nitrogen dangling bond with three Ga neighbours plus an added F atom, near the interface of Si3N4 grown on the polar faces of Al0.25Ga0.75N, 1.0 Å into the Al0.25Ga0.75N from interface 2, the N face, (000-1), of Al0.25Ga0.75N against Si3N4 | HISS (remark: one site in one model; a lower structure may be missing; the passivant doesn't stay bonded at the defect; the defect moves or rebonds away from this site; a nearby site is lower; a lower state of another sort isn't counted; its depth differs with its charge; the same calculation in HSE06 missed its lab check) | defect transition level (0/-1) above EV of Al0.25Ga0.75N: 1.55 eV
an Al vacancy near the interface of SiO2 on the polar faces of Al0.25Ga0.75N, 5.9 Å into the Al0.25Ga0.75N from interface 1, the metal face, (0001), of Al0.25Ga0.75N against SiO2, at a site bonded to 4 N | HISS (remark: one site in one model; a broken-symmetry spin state; the same calculation in HSE06 missed its lab check) | defect transition level (0/-1) above EV of Al0.25Ga0.75N: 1.51 eV
O vacancy decorated with 2 H atoms in the interfacial region of Al2O3 on Al0.25Ga0.75N(0001), 0.8 Å into the amorphous Al2O3 from interface 1, the Ga face, (0001), of Al0.25Ga0.75N against Al2O3 | DFT-r2SCAN (remark: one site in one model; a metastable level in HSE06; the passivant doesn't stay bonded at the defect; includes a wider rearrangement of the stack; its depth differs with its charge; the same calculation in HSE06 missed its lab check) | defect transition level (+4/+3) above EV of Al0.25Ga0.75N: 1.91 eV | defect transition level (+3/+2) above EV of Al0.25Ga0.75N: 0.28 eV